Calculated properties

- dissociation of adsorbed SiI₃ into adsorbed SiI₂ and I on the Ni/Si-terminated NiSi(111) surface: optB88-vdW//rev-vdW-DF2 (remark: not checked against measurements; the surface itself rearranges; a bond is so stretched that an adsorbate may be little more than its pieces) reaction energy at infinite separation of the adsorbed species -0.71 eV
- model SiOCH: methylated a-SiO₂, 2.8 Si-CH₃ nm⁻², 1.4 OH nm⁻², tetrakis(ethylmethylamido)hafnium adsorbed, 1.45 nm² cell: r²SCAN+rVV10 (remark: one patch of a glass that a learned potential made; the slab may have a lower form) shortest adsorbate–surface N–H distance (N of the adsorbate, H of the surface) 1.63 angstrom, maximum adsorption-induced Hf–N bond stretching in the molecule 4 %, Q_Bader(adsorbate) 0.10 e
- COOH on the Co/Si-terminated (100) surface of CoSi: optB88-vdW//rev-vdW-DF2 (remark: the same calculation in rev-vdW-DF2 missed its lab check) formation energy referenced to gas-phase H₂O, CH₄ and H₂ 0.90 eV
- gaseous SnFI3⁻, doublet, anion of: fluorotriiodotin: ωB97X-D3(BJ) interatomic distance d(Sn-F) 1.953 angstrom, shortest center-to-ligand Sn-I distance 2.796 angstrom, largest Sn–I separation between centre and ligand 2.808 angstrom, ∠F–Sn–I 96 °, smallest iodine–tin–iodine angle 117 °, largest iodine–tin–iodine bond angle 121 °
- Lu-doped rocksalt Al₀.₇₅Sc₀.₂₅N with 2.08% of the cation sites substituted, stress-free, one quasi-random Al35Sc12LuN48 cell: r²SCAN+rVV10 (remark: this method missed its lab check) energy difference from the wurtzite phase, E − E_wurtzite 159.8 meV per formula unit
- pair of neutral Be and In atoms in vacuum, lowest electronic state found, positive if the In end is positive: scalar-relativistic r²SCAN net electric dipole at a pair distance of 1.5 Å 0.45 D, net electric dipole at a pair distance of 1.6 Å 0.33 D, net electric dipole at a pair distance of 1.8 Å 0.18 D, net electric dipole at a pair distance of 2 Å -0.11 D, net electric dipole at a pair distance of 2.2 Å -0.02 D, net electric dipole at a pair distance of 2.4 Å 0.13 D
- I substituting for one Si atom at a depth of 4.4 Å in Si-terminated C54 TiSi₂(111), axes a < b < c: r²SCAN+rVV10 on rescaled rev-vdW-DF2 geometries (remark: the same calculation in rev-vdW-DF2 missed its lab check on pure metals; the clean surface is partly reconstructed) substitution energy of I for Si (I referenced to gas-phase HI minus ½ H₂, Si to solid Si) 2.80 eV
- an O vacancy near the interface of HfO2/SiO2 on Si(110), 1.5 Å into the amorphous HfO2 from interface 2, the first interface of SiO2 with HfO2, at a site bonded to 3 Hf: HSE06 (remark: one site in one model; this method missed its lab check) defect level (+1/0) above E_V of silicon 0.80 eV, CTL (+1/0) depth below the Si CBM 0.33 eV, defect level (+1/0) above E_V of a-SiO₂ 4.51 eV, E_C − E_t (+1/0, a-SiO₂) 2.96 eV, defect level (+1/0) above E_V of a-HfO₂ 3.61 eV, E_C − E_t (+1/0, a-HfO₂) 1.95 eV
- O vacancy near the interface of SiO₂ on a Si₀.₇₅Ge₀.₂₅(001) layer strained to the Si lattice, 5.7 Å into the amorphous SiO2 from interface 1, total charge 0, reaction: Si-Si + H2O → Si-OH + H-Si: r²SCAN (remark: one path at one site in one model; not checked against measurements) IS energy referenced to the separated reactants, neutral site and gas-phase H₂O -0.37 eV, transition-state energy, E_TS, with the bare neutral site and H₂O in the gas phase as the energy zero 1.04 eV, E_FS − E(site⁰) − E(H₂O, gas) -2.12 eV
- amorphous Al2O3 with 7.2 OH per nm², reaction [C6H13S]* + MoO2Cl2 → Cl* + [C6H13S]MoO2Cl at a full inhibitor layer of hexanethiol (bound by HexSH + OH* → C6H13S* + H2O; 4.5 per nm²), 1.11 nm² cell: optB88-vdW//r²SCAN+rVV10 (remark: not checked against measurements; one patch of a glass that a learned potential made; the separated products may be too high; the slab has a lower form) reaction energy from the separated reactants to the separated products 0.47 eV
- adsorbate-free cubic-phase TaN(100) with structural distortion, C atom (in CO; bonded to O, and to N of the surface) of reacted CO (turned into CNO (with N from the slab, on Ta)), coverage 0.65 per nm²: r²SCAN ΔSCF on r²SCAN+rVV10 geometries (remark: its lab check passed, but had no case like this; the thin slab distorts; the surface is metastable, as it has a lower form; includes a rearrangement of the slab; the slab is probably too thin, so it may be 0.4 eV off; other products may be lower) E_B(C 1s) (E_F = 0, calibrated to one experimental line) 287.71 eV
- gaseous Co(dmae)3, dmae: 2-dimethylaminoethoxo: ωB97M-V//PBE0-D3(BJ) (remark: a ground state's spin is unsure) energy of the quintet relative to the triplet 2.4 kJ/mol, broken-symmetry (BS) singlet energy referenced to the triplet 23.0 kJ/mol
- Gd-doped wurtzite AlN with Gd on 8.33% of cation sites, (0001) film at +3% biaxial strain, one quasi-random Al44Gd4N48 cell, single domain: r²SCAN+rVV10 clamped-ion piezoelectric coefficient e33 -0.31 C/m², internal-strain term of e33 2.56 C/m², clamped-ion elastic stiffness C33 391 GPa
- beta-N₄Si₃ [P6₃/m, #176], Si-site Au, net spin 0 μB at charge -1 and 1 μB at charge -2, in a metastable form at charge -1: DD-r²SCAN (remark: a lower electronic state was found) (-/2-) level relative to the valence band maximum 2.53 eV, (-/2-) level's depth below the conduction band minimum 4.43 eV
- OH adsorbed on a bare MgO(100) slab, coverage 0.71 per nm², intact: r²SCAN+rVV10 (remark: not checked against measurements) adsorbate binding energy E_b (more negative = stronger binding) -1.17 eV
- H-covered 4H-SiC(0001), reaction SiHCl(g) + H* → SiH2Cl* (insertion in a surface bond) at a surface Si atom, 0.98 nm² cell: ωB97M-V//r²SCAN+rVV10 (remark: not checked against measurements) adsorption energy before reaction (negative if bound) -0.36 eV, energy change on going from the separated reactants to the product -1.82 eV
- aqueous conversion of [In(C6H4O2)(OH)(H2O)3] (octahedral, singlet, ligand bound by 2 phenolic O) to [In(C6H4O2)(OH)(H2O)2] (trigonal bipyramidal, singlet, ligand bound by 2 phenolic O), balanced by liquid water; ligand, in any protonation state: catecholate: ωB97M-V/SMD//B3LYP-D4 with no outer waters (remark: not checked against measurements) ΔG°(25 °C) 14.6 kJ/mol
- bimolecular gas-phase abstraction step CH₃ + SiHCl₃ → CH₃Cl + SiHCl₂: r²SCAN-D4//ωB97X-D3(BJ) (remark: the same calculation in ωB97M-V missed its lab check on activation energies) activation enthalpy ΔH‡ at 298 K for the doublet pathway from isolated reactants 118.6 kJ/mol
- N₂ adsorbed on TiN(111) terminated by a complete O layer on the sites of the next N layer, coverage 1.08 per nm², intact: r²SCAN+rVV10 (remark: an idealized termination) shortest non-bonded adsorbate N to surface Ti distance 3.81 angstrom, largest change in nitrogen-nitrogen bond length on adsorption 0.001 angstrom
- splitting of adsorbed H₂ into 2 hydrogen adatoms on the (111) surface of iridium precovered with 2.5 ethylcyclopentadienyl ligands per square nanometer, 1.61 nm² cell: r²SCAN+rVV10//rev-vdW-DF2 (remark: the same calculation in rev-vdW-DF2 missed its lab check on clean surfaces' barriers; it may split as it lands; the saddle is mainly another motion than the bond's breaking) E_a from the adsorbed reactant 0.33 eV
- α-Ga₂O₃, Ti in an interstitial position: r²SCAN (remark: the guest may have taken a host atom's site) Ti–O nearest-neighbour bond length for charge +4 1.82 angstrom
- InGaZnO₄ (amorphous, quench rate = 3 K/ps), Ga atom (bonded to 4 O; 2.49 Å from the defect) at interstitial H (charge -1; as H on metal; nearest metals Ga at 1.7 Å, Zn at 1.8 Å, Ga at 2.5 Å, In at 2.9 Å and In at 3.2 Å): r²SCAN (remark: not checked against measurements; a learned potential made the glass; usually not the lowest form at this charge; without the cell's charged background, about 0.2 eV higher per unit of positive charge; with the core hole its sign may differ) initial-state Ga 1s binding energy relative to the average for gallium in the defect-free film 0.22 eV, initial-state ΔBE(Ga 1s) vs. the same atom without the defect 0.28 eV
- VSi2 [P6222], Si vacancy: RPBE + dilute-defect thermodynamics (remark: the same calculation in r2SCAN missed its lab check on diffusion in compounds) effective defect formation energy E_f,eff from the local Arrhenius slope of concentration at 300 °C, stoichiometric compound 1.92 eV, effective defect formation energy E_f,eff from the local Arrhenius slope of concentration at 300 °C, off-stoichiometric with 0.2 at.% excess Si 2.88 eV, effective defect formation energy E_f,eff from the local Arrhenius slope of concentration at 300 °C, off-stoichiometric with 0.2 at.% excess V 1.28 eV
- bixbyite In₂O₃ [Ia-3, #206], defect pair of a native O interstitial and H in an interstitial position, charge 0, spin 1/2, about C1 symmetry, nucleus: In with 6 O at 2.13 to 2.21 Å, 2.13 Å from the atom with the most spin: r²SCAN on HSE06 geometries (remark: this charge is never the stable one; the isotropic part lacks core polarization) A_iso(¹¹⁵In) -135 MHz, b(¹¹⁵In) (A∥ = a + 2b) 1.36 MHz